formula	theory	remark	result
P on S's site in free-standing monolayer MoS2 (2H) under 4% biaxial tension	rev-vdW-DF2	not checked against measurements	formation energy when neutral (from black P and α-S) 1.68 eV
Ta_W in freestanding 1L WS2 (2H phase, biaxial strain ε = +4%)	HSE06	not checked against measurements	formation energy when neutral (from bcc Ta and bcc W) -1.16 eV
Mn on W's site beside O on Se's site in free-standing monolayer 2H-WSe2	r2SCAN+rVV10	a lower bound, as the guest's own compounds aren't counted; not checked against measurements	formation energy when neutral (W-rich, with Mn from α-Mn and O from O2 gas) -1.24 eV; formation energy when neutral (Se-rich, with Mn from α-Mn and O from O2 gas) -2.05 eV